gaseous W(CO)2(NO), name: dicarbonyl(nitrosyl)tungsten
functional: r²SCAN-D4//ωB97X-D3(BJ)
remark: not checked against measurements; a ground state's spin is unsure
adiabatic electron affinity (EA_a): 1.96 eV
anion VDE: 2.25 eV

gaseous Hf(iPr)(OMe)2, name: isopropyldimethoxohafnium
functional: ωB97M-V//ωB97X-D3(BJ)
remark: not checked against measurements
adiabatic electron affinity (EA_a): 0.38 eV

gaseous Si(iPr)Cl2, name: dichloro(isopropyl)silicon
functional: PBE0-D3(BJ)//ωB97X-D3(BJ)
remark: this method's mean absolute error is over its lab check's limit
adiabatic electron affinity (EA_a): 2.09 eV

gaseous SiF2Br2, name: dibromodifluorosilane
functional: CCSD(T)//ωB97X-D3(BJ)
remark: not checked against measurements
adiabatic electron affinity (EA_a): 0.81 eV
anion VDE: 2.77 eV

gaseous CF3CF2CF
functional: ωB97M-V//ωB97X-D3(BJ)
remark: not checked against measurements
adiabatic electron affinity (EA_a): 2.00 eV

gaseous CF2BrCF2Br, name: 1,2-dibromotetrafluoroethane
functional: PBE0-D3(BJ)//ωB97X-D3(BJ)
remark: not checked against measurements
adiabatic electron affinity (EA_a): 1.41 eV
anion VDE: 3.08 eV

gaseous MoOCl2(SMe2), name: dichloro(dimethyl sulfide)oxomolybdenum
functional: ωB97M-V//ωB97X-D3(BJ)
remark: not checked against measurements; a ground state's spin is unsure
adiabatic electron affinity (EA_a): 1.61 eV

gaseous MnS, name: manganese monosulfide
functional: B2GP-PLYP-D3(BJ)//ωB97X-D3(BJ)
remark: not checked against measurements; a ground state's spin is unsure
adiabatic electron affinity (EA_a): 1.87 eV
anion VDE: 1.95 eV

gaseous GaO2, name: gallium dioxide
functional: CCSD(T)//ωB97X-D3(BJ)
adiabatic electron affinity (EA_a): 4.09 eV

gaseous C4H5F2 (SMILES FC1(F)[CH]CC1)
functional: ωB97M-V//ωB97X-D3(BJ)
remark: not checked against measurements
adiabatic electron affinity (EA_a): 1.09 eV

gaseous C2F3O (SMILES F[C]1OC1(F)F)
functional: ωB97M-V//ωB97X-D3(BJ)
remark: not checked against measurements
adiabatic electron affinity (EA_a): 2.43 eV

gaseous Se(NEtMe), name: (ethylmethylamido)selenium
functional: ωB97M-V//ωB97X-D3(BJ)
remark: not checked against measurements
adiabatic electron affinity (EA_a): 1.45 eV